First-principles data

PBEsol gives HgGa4Sb4Te (R3m) a volume of 29.6 Å3/atom.